DFT results

According to r²SCAN, GaY<sub>4</sub>Zn<sub>3</sub> (space group R-3m) (+2.4% uniaxial deformation along [1-100]) has a DOS near E<sub>F</sub> (about ±0.2 eV) of 0.765 states/eV per atom, an E<sub>strained</sub> − E<sub>unstrained</sub> of 3.957 meV per atom and a stress along the uniaxial loading direction (positive for tension) of 2.396 GPa. At the HSE level, Al<sub>2</sub>FeIr<sub>2</sub>MnNb<sub>2</sub> (space group P-4m2) (+1.5% biaxial (001) strain at constant perpendicular cell length) shows a DOS near E<sub>F</sub> (about ±0.2 eV) of 0.212 states/eV per atom, a spin polarization near E<sub>F</sub> of 33.31 % and a largest single-site spin moment (m<sub>max</sub>) of 2.321 Bohr magnetons. At the GGA-PBEsol level, Co<sub>4</sub>CuTa (space group F-43m) shows a DOS near E<sub>F</sub> (about ±0.2 eV) of 1.341 states/eV per atom, a spin polarization near E<sub>F</sub> of -53.23 % and a largest single-site spin moment (m<sub>max</sub>) of 0.743 Bohr magnetons. At the WC level, FeGa<sub>2</sub> (space group P4/mmm) (remark: not the ground state; doubtful) shows a DOS near E<sub>F</sub> (about ±0.2 eV) of 0.688 states/eV per atom and a ⟨v<sub>F</sub>⟩ of 4.112 10⁵ m/s. At the r²SCAN level, Cs2NaNbOH5 (space group I4mm) (remark: doubtful: the average over energy may be far from the value at the Fermi level itself, and can even change the other way) shows a DOS near E<sub>F</sub> (about ±0.2 eV) of 0.503 states/eV per atom. At the r²SCAN level, Cr<sub>3</sub>Mo<sub>2</sub> (space group I4/mmm) shows a DOS near E<sub>F</sub> (about ±0.2 eV) of 0.683 states/eV per atom. At the LDA level, IrNi<sub>5</sub>TaTi (space group Pmm2) (-1% isotropic strain within the (010) plane) (remark: doubtful: the average over energy may be far from the value at the Fermi level itself, and can even change the other way) shows a DOS near E<sub>F</sub> (about ±0.2 eV) of 0.376 states/eV per atom. According to r²SCAN, Ag<sub>7</sub>Al<sub>3</sub> (space group C2/m) (remark: doubtful) has a DOS near E<sub>F</sub> (about ±0.2 eV) of 0.229 states/eV per atom. At the r²SCAN level, CaLaNi4As4 (space group P4/mmm) shows a DOS near E<sub>F</sub> (about ±0.2 eV) of 0.521 states/eV per atom, a Hill shear modulus of 43.07 GPa, a VRH-averaged elastic modulus E of 112.6 GPa, an elastic stiffness c11 of 194.2 GPa, an elastic stiffness c12 of 39.77 GPa and an elastic stiffness c13 of 79.67 GPa. At the r²SCAN level, LiMgPtAs (space group F-43m) shows a DOS near E<sub>F</sub> (about ±0.2 eV) of 0.129 states/eV per atom, a Hill shear modulus of 25.71 GPa, a VRH-averaged elastic modulus E of 71.02 GPa, an elastic stiffness c11 of 108.6 GPa, an elastic stiffness c12 of 95.42 GPa and an elastic stiffness c44 of 57.86 GPa. According to optB86b-vdW, NiS2 (space group P63mc) has a DOS near E<sub>F</sub> (about ±0.2 eV) of 0.364 states/eV per atom. At the PBEsol+SOC level, FePt<sub>2</sub>Zn (space group P4/mmm) (-1.2% isotropic strain within the (001) plane) shows a DOS near E<sub>F</sub> (about ±0.2 eV) of 0.492 states/eV per atom, a largest single-site spin moment (m<sub>max</sub>) of 2.913 Bohr magnetons and a largest orbital moment magnitude on any atom of 0.069 Bohr magnetons.